Computed values

BaTiO3 (C2221), Sc-for-Ti substitution (site 2 of 2), 1 out of 6 by r²SCAN (remark: doubtful) -> substitution energy 1.73 eV
ScMoO2 (11-20) (R-3m), d_slab = 6.0 Å by HSE (remark: doubtful: it includes the strain energy of another functional's geometry) -> surface energy 0.07 J/m2
NiAgAl3 (11-20) (R3m), d_slab = 5.7 Å by HSE (remark: doubtful: it includes the strain energy of another functional's geometry) -> surface energy 1.12 J/m2
Sc4BiS2 (P21/m), Sn-for-Bi substitution, 1 out of 4 by r²SCAN -> density of states within about 0.4 eV of the Fermi level 0.571 states/eV per atom
Ge3Si4 (I-4m2), neutral Si vacancy (site 2 of 4), 28-atom cell by BEEF-vdW -> theoretical gap between filled and empty levels 0.000 eV
V9Mo2 (C2/m) by WC -> density of states within about 0.4 eV of the Fermi level 1.352 states/eV per atom
IrAlF6 (R-3), (10-10) surface, 4.3 Å film by r2SCAN+rVV10 -> theoretical band gap 1.34 eV
LiNbO2 (P63/mmc), Co-for-Nb substitution, 5.56% Co substitution by HISS (remark: doubtful) -> theoretical widest gap near the Fermi level 0.785 eV
Pd3PtZn2 (P4/mmm) by GGA-PBEsol -> volume 14.0 Å³/atom
chalcopyrite CuGaTe2 (I-42d), Mn-for-Ga substitution, 1 out of 10 by LDA (remark: doubtful: the moment doesn't fit the electron count, so bands are partly filled on this k-mesh) -> net spin moment of the cell 4.243 μB, largest spin moment on one atom 4.168 μB
ZrCuSn (P63mc) by HSE -> theoretical band gap 0.00 eV
α-TeO2, W-for-Te substitution, 1 out of 8 by GGA-PBEsol -> substitution energy -0.81 eV
TiMoNi2Al4 (Pmm2) by GGA-PBEsol -> density of states within about 0.4 eV of the Fermi level 0.662 states/eV per atom
GdCuGe (11-20) (P63/mmc), d_slab = 4.2 Å by HSE -> largest spin moment on one atom 7.072 μB
Sn6S2SeTe3 (010) (C2/m), d_slab = 19.3 Å by BEEF-vdW -> work function 4.32 eV
CaBi (10-10) (P63/mmc), d_slab = 12.6 Å by GGA-PBEsol (remark: doubtful) -> density of states within about 0.2 eV of the Fermi level 0.338 states/eV per atom
NbPdSi (Pnma) by optB88-vdW -> density of states within about 0.4 eV of the Fermi level 0.572 states/eV per atom
1T-TiS2 (P-3m1), Ca substituting for Ti, 1 in 9 by HSE (remark: doubtful: it includes the strain energy of another functional's geometry) -> substitution energy 3.13 eV
Au5Cu4Ge (101) (P4/mmm), d_slab = 6.1 Å by r²SCAN -> work function 4.61 eV
Y3FeAl3Sn2 (P-62m), neutral Fe-on-Sn antisite, 27-atom cell by r²SCAN -> density of states within about 0.4 eV of the Fermi level 0.499 states/eV per atom, spin polarisation near the Fermi level -16.75 %, net spin moment of the cell 7.012 μB, largest spin moment on one atom 2.558 μB
V3C2Si (P63/mmc), As-for-Si substitution, 1 out of 8 by HSE -> density of states within about 0.4 eV of the Fermi level 0.506 states/eV per atom
W9NiSi6 (C2), neutral Si-on-W antisite (15-fold site), 32-atom cell, from the pure elements by r2SCAN+rVV10 (remark: doubtful: it includes the strain energy of another functional's geometry) -> formation energy 1.42 eV
TiNi3Zn2 (101) (P4/mmm), d_slab = 10.5 Å by r²SCAN -> density of states within about 0.2 eV of the Fermi level 0.707 states/eV per atom
tetragonal Pt3Al (P4/mbm), Ru-for-Pt substitution (site 1 of 3), 1 out of 24 by GGA-PBEsol -> density of states within about 0.4 eV of the Fermi level 0.628 states/eV per atom